DFT results

compound  symmetry  system  method  result  measured
BaSn30MoSe32  P1  -  r²SCAN+rVV10  K_0 31 GPa  -
Ba4 H6 Lu3 Na1 O6  Cmmm  -  DFT (r2SCAN)  formation energy from the elements -2.1 eV per atom  -
Co1 Fe1 N8 V6  P3m1  -  DFT (r2SCAN)  shear modulus μ 217 GPa; E 524 GPa  -
Bi1 Li3 O6 Zn2  C2/m  -  hybrid DFT (HSE06)  calculated E_gap 3.3 eV  -
Ga2 O3  P3̄m1  -  DFT (r2SCAN)  ε_∞ (r2SCAN) 3.81  Ga2 O3 (β, C2/m): electronic permittivity = 3.6
Al4 Ga1 Ge1 Ru4  Amm2  -  DFT (r2SCAN)  formation energy from the elements -0.6 eV per atom  -
N1 Zr1  P6₃/mmc  -  DFT (r2SCAN)  D_calc 7.23 g/cm³; ΔE vs. competing phases -92 meV atom⁻¹; cohesive energy 7.19 eV per atom; density of states at the Fermi energy 0.10 per eV per atom  N1 Zr1 (cubic, Fm-3m): density = 7.09 g/cm³ (298 K), cohesive energy = 7.51 eV per atom (atomization energy from thermochemical data at 298 K)
TlCu3O2  P-3m1  -  r²SCAN+rVV10  magnetization M 0.0 μB per atom  -
B1 CsBr  -  -  r²SCAN+rVV10  D_calc 3.75 g/cm³; cohesive energy 3.15 eV per atom  CsBr (Pm-3m): density = 4.44 g/cm³ (Tl-activated scintillator), cohesive energy = 3.05 eV per atom (from formation heats)
Ag4 Al3 Cu4  I4/mmm  -  a learned potential, on a structure that the potential relaxed and DFT didn't  V_MLIP (MLIP-relaxed geometry, not DFT-relaxed) 14.27 Å³/atom; MLIP formation energy (MLIP-relaxed structure, no DFT relaxation) -0.085 eV per atom; energy relative to competing phases from a machine-learning potential, on a geometry optimized with the potential but not with DFT 52 meV atom⁻¹  -
Ca1 La1 Te2  P4/mmm  -  r²SCAN+rVV10  D_calc 5.47 g/cm³; ΔE vs. competing phases 36 meV atom⁻¹; cohesive energy 4.71 eV per atom; density of states at the Fermi energy 0.37 per eV per atom  -
Br1 Mg4 Sb1 Te2  I4̄2m  -  r²SCAN+rVV10  D_calc 3.51 g/cm³; ΔE vs. competing phases 101 meV atom⁻¹; cohesive energy 2.96 eV per atom  -
Al4 Hg1 Mg9 Se16  C2  -  hybrid DFT (HSE06)  calculated E_gap 2.8 eV  -
Zn24Be7PtTe32  C2  (401) surface  DFT (r2SCAN)  surface energy per unit area 0.3 J/m2  -
Al1 Ga1 O3  R3c  -  DFT (r2SCAN)  formation energy from the elements -2.7 eV per atom  -
perovskite KTaO₃  -  -  r²SCANh  magnetization M 0.0 μB per atom  -
Bi1 Na1 Te2  Fd3̄m  -  r²SCAN+rVV10  shear modulus μ 20 GPa; E 50 GPa  -
Cu24 O32 Pd1 Sr7  Cmm2  -  r²SCAN+U  mean atomic volume 13 Å³/atom  -
Ga3AsSe3  Cm  -  G₀W₀@r²SCAN (with r²SCAN's spin-orbit coupling added)  smallest direct bandgap in single-shot GW (G₀W₀) with spin–orbit effects 1.65 eV; calculated offset of the smallest direct gap above the band gap in G0W0 with SOC 0.02 eV  -
Nb1 Se1 Zr1  P4/nmm  -  DFT (r2SCAN)  D_calc 7.02 g/cm³; cohesive energy 5.82 eV per atom; density of states at the Fermi energy 0.574 per eV per atom  -
Ac4O3I4  Pmm2  -  hybrid DFT (HSE06)  calculated direct gap E_g^dir 1.48 eV; calculated electronic band gap E_g with SOC included 0.89 eV  -
TlDy15O23(O2)  P1  -  DFT (r2SCAN)  STH binding energy 1.16 eV  -
Bi1 Ga2 La1 O6  Cmc2₁  -  DFT (r2SCAN)  mean atomic volume 13 Å³/atom  -
Ni3Rh2AgGa4Bi  P4/nmm  (001) surface, no spin  DFT (r2SCAN)  vacuum work function 4.1 eV  -